Computed values

We ran RPBE//rev-vdW-DF2 on the reaction CHCHCC* → C2H2* + C2* on Si-terminated CoSi2(111) (remark: not checked against measurements) and found that its reaction energy relative to isolated adsorbed species, without coadsorbate interactions is 0.17 eV.

We ran rev-vdW-DF2 on the formation of HI* and Al* from AlI* and H* on Cu(111) (remark: this method puts whole depositions too far uphill) and found that its reaction energy relative to isolated adsorbed species, without coadsorbate interactions is 1.81 eV.

When the reaction O-H* + Ru(EtCp)2 → O-Ru(EtCp)* + EtCpH (Ru(EtCp)2 = bis(ethylcyclopentadienyl)ruthenium) at a full inhibitor layer of butyl(dimethylamino)dimethylsilane (bound by SiMe2(nBu)(NMe2) + H* → SiC6H15* + C2H7N; 2.1 per nm²) on amorphous SiO2 with 4.1 OH per nm² (1.45 nm² cell) is calculated with optB88-vdW//r2SCAN+rVV10 (remark: not checked against measurements; one patch of a glass that a learned potential made; the separated products may be too high; the slab has a lower form), the overall energy change of reaction from isolated reactants to isolated products is 2.00 eV.

We ran RPBE//rev-vdW-DF2 on BO* dissociation to B* and O* on Ru/Si-terminated RuSi(110) (CsCl structure) (remark: not checked against measurements) and found that its reaction energy relative to isolated adsorbed species, without coadsorbate interactions is 1.69 eV.